PET-OMat-S (machine-learned potential) gives tetragonal Pt2LaZn [P4/mmm, tetragonal] a lowest q = 0 optical phonon frequency ν_opt (minus sign if imaginary) of 49.51 cm^-1.
PET-OMAD-S (machine-learned potential) predicts that tetragonal WSi2 [I4/mmm, tetragonal] (uniaxial strain ∥ [110]: +2.4%, transverse dimensions constant) has a lowest q = 0 optical phonon frequency ν_opt (minus sign if imaginary) of 224.0 cm^-1.
PET-OMat-S (machine-learned potential) predicts that monoclinic Sn2CdHgTe4 [Cm, monoclinic] has a lowest q = 0 optical phonon frequency ν_opt (minus sign if imaginary) of 24.91 cm^-1.
LDA predicts that ZrMoSi2 [Pmm2] has a lowest q = 0 optical phonon frequency ν_opt (minus sign if imaginary) of 165.2 cm^-1.